Simulation summary

With DFT-r2SCAN, we obtain for Cd-site Ag in monoclinic ordered CdSnAs0.5Sb1.5 (C2, No. 5) (1 in every 8 substituted) an a-axis lattice constant of 14.21 Å, a cell parameter along the b axis of 6.444 Å, a cell length c of 6.404 Å, a doped-site bond distance d_avg, averaged over the 4 nearest neighbours of 2.692 Å and a change in average atomic volume of -0.971 %.
With DFT-PBEsol, we obtain for RuNi8 (I4/mmm) an electronic density of states near the Fermi level (within about 0.2 eV) of 1.417 states/eV per atom, a spin polarization near the Fermi level of -35.61 %, a Voigt–Reuss–Hill shear modulus of 109.1 GPa, a VRH-averaged elastic modulus E of 283.5 GPa, a single-crystal elastic constant C11 of 410.6 GPa and a single-crystal elastic constant C12 of 105.4 GPa.
Calculations on triclinic ordered ZnSn0.25Ge0.75N2 (P1, No. 1) with PET-OMat-S+D3(BJ) (machine-learned potential) yield a Voigt–Reuss–Hill shear modulus of 85.08 GPa, a VRH-averaged elastic modulus E of 216.5 GPa, a highest phonon frequency at q = 0 for the cell used in the calculation of 731.4 1/cm, a ZnGeN2–ZnSnN2 mixing energy (Pna21 endmembers as reference) of 10.03 meV atom⁻¹, a Poisson's ratio from the Hill-averaged bulk and shear moduli of 0.272 and a longitudinal wave speed cL in a polycrystal of 6.651 km s⁻¹.
Calculations on Ir-site Sn in A15 Nb3Ir (1 in every 8 substituted) with DFT-PBEsol yield an electronic density of states near the Fermi level (within about 0.4 eV) of 0.812 states/eV per atom.
With TM, we obtain for rhombohedral MgY3Sc3Se8 (R-3m, No. 166) an electronic density of states near the Fermi level (within about 0.4 eV) of 0.315 states/eV per atom.
Calculations on Se-site Re in beta-indium(II) selenide (dopant: Re, 25%) with MVS yield a calculated electronic gap between occupied and empty levels of 0.000 eV.
Calculations on a neutral Ga antisite on the P site (site 1 of 6) in orthorhombic InGa3Al2P6 (Pmm2, No. 25) (supercell of 24 atoms) with WC yield a calculated electronic gap between occupied and empty levels of 0.000 eV.
With DFT-r2SCAN, we obtain for Mg-site Al (12-fold site) in tetragonal Mg2Ge (dimagnesium germanide) (P4/nmm, No. 129) (1 in every 16 substituted) a substitutional energy of 0.3 eV.
With LAK, we obtain for Bi-site Ge (next to 8 Bi and 4 Sr) in tetragonal ordered Sr0.5Ca0.5Bi3 (P4/mmm, No. 123) (1 in every 24 substituted) (remark: doubtful: it includes the strain energy of another functional's geometry) a substitutional energy of 0.4 eV.
With HISS, we obtain for the (001) surface of FeZn2 (Cmcm) (8.4 Å film) a magnetization M of 1.0 μB/atom.
Calculations on BaInP (P4/nmm) with DFT-PBEsol yield an average volume per atom of 32 Å³ per atom.
Calculations on the neutral S vacancy in hexagonal Zr4InC2S (P-6m2, No. 187) (relative to the pure elements, supercell of 32 atoms) with r²SCAN+SOC (remark: doubtful: it includes the strain energy of another functional's geometry) yield an E_f of 4.5 eV.